Calculated properties

Al5Ga2 (C2/m)
functional: LDA
avg. NN distance at the Ga site (10 neighbors): 2.828 Å